Computed values

A freestanding sheet of Sb$_{4}$S$_{2}$SeTe$_{3}$ (Cm) (2-layer slab) was studied in GAM (remark: doubtful: the gap is so narrow that the bands may be crossed or inverted), where its calculated E$_{gap}$ equals 0.09 eV.
Ba$_{2}$SiSe$_{5}$ (Cm) was studied in GGA-PBEsol, where its formation energy equals -1.20 eV per atom.
Sc$_{2}$SbS (R$\bar{3}$m) was studied in r²SCAN, where its lattice constant a equals 3.883 Å and its lattice parameter c equals 19.57 Å.
A (001) slab of Ir$_{8}$Al (I4/mmm) (film thickness 5.8 Å) was studied in GGA-PBEsol, where its surface energy equals 3.07 J/m^2.
The Sr$_\text{Ba}$ defect in LiBa$_{2}$RuO$_{6}$ (Fm$\bar{3}$m) (1/8 substitution) was studied in PBEsol+DMFT, where its long-time d-shell moment in the paramagnet (maximum over sites) equals 0.456 μB and its max. d-shell μ$_{inst}$ equals 1.744 μB.
Sc$_{3}$Pd$_{4}$Ag (R$\bar{3}$m) was studied in r²SCAN, where its lattice constant a equals 4.616 Å and its lattice parameter c equals 22.42 Å.
Within GAM, the (11-20) surface of AcGaF6 (R-3m) (3.6 Å film) is found to have a VBM depth below vacuum of 8.80 eV.
A (10$\bar{1}$1) slab of hexagonal vanadium diboride (film thickness 11.7 Å) was studied in PBEsol+DMFT, where its long-time d-shell moment in the paramagnet (maximum over sites) equals 0.150 μB, its max. d-shell μ$_{inst}$ equals 1.779 μB and its quasiparticle mass renormalization equals 1.195.
Be$_{2}$ZnHgS$_{4}$ (Pm) was studied in v2-sregTM, where its hole effective mass (harmonic mean over directions) equals 0.894 mₑ.
The Si$_\text{As}$ defect (next to 4 Al) in Al$_{2}$BP$_{2}$As (P3m1) (1/8 substitution) was studied in MACE-MPA-0+D3(BJ) (machine-learned potential), where its energy of substitution equals 1.58 eV.
HfTi$_{3}$CN$_{2}$ (P1) was studied in PET-OMAD-S (machine-learned potential), where its G$_{VRH}$ equals 125.4 GPa, its polycrystalline Young's modulus (Hill) equals 310.7 GPa, its highest Γ-point phonon frequency of the simulation cell equals 712.8 1/cm, its mixing energy relative to Hf$_{4}$CN$_{2}$ and Ti$_{4}$CN$_{2}$ in the P1 structure equals 21.46 meV atom⁻¹, its Poisson's ratio (Hill) equals 0.239 and its v$_{L}$ (polycrystal) equals 6.964 km/s.
NbW$_{3}$Mo$_{2}$ (Imma) was studied in MS0 (remark: doubtful: it includes the strain energy of another functional's geometry), where its formation energy equals -0.07 eV per atom.